PET-OMat-S (machine-learned potential) predicts that W8Co (I4/mmm) has a formation energy of 0.1 eV per atom. BLYP predicts that Zr2W2N3 (C2/m) (-0.8% uniaxial strain along [100]) has an electronic DOS in a window of about ±0.2 eV centered on the Fermi energy of 0.260 states/eV per atom. PET-MAD-S 1.6 (machine-learned potential) gives Cs4Se2TeS3 (P1) (P1 order with 25% unlike pairs) a volume per atom of 38 Å³/atom. vdW-DF2 gives ScNi3B2 (P6/mmm) an incompressibility of 183 GPa. HSE03 predicts that Co3Pd2Fe3 (P3m1) has an electronic DOS in a window of about ±0.2 eV centered on the Fermi energy of 0.437 states/eV per atom, a spin polarization ratio near the Fermi energy of -48.43 % and a maximum local spin moment of 3.306 μ_B. r2SCAN+rVV10 gives Ga7PAs6 (R3m) a calculated Eg (direct) of 1.055 eV. rSCAN predicts that Bi2S2Te (Immm) has a mh* (harmonic average over directions) of 0.245 m_e. HSE06 hybrid DFT gives Sr2HfPbSe6 (P4mm) (remark: doubtful: it includes the strain energy of another functional's geometry) a formation energy of -1.1 eV per atom. r2SCAN meta-GGA predicts that CuAl2-type FeGe2 has a volume per atom of 14 Å³/atom. MS-B86bl predicts that Co4Al3Si (R3) (+1.8% shear strain between [1-100] and [0001]) has an electronic DOS in a window of about ±0.2 eV centered on the Fermi energy of 0.744 states/eV per atom. GGA-PBEsol predicts that TlCaSbBr6 (P312) has a formation energy of -1.3 eV per atom. BEEF-vdW predicts that Ti6Co4Si3Ge3 (Amm2) has an electronic DOS in a window of about ±0.4 eV centered on the Fermi energy of 0.825 states/eV per atom.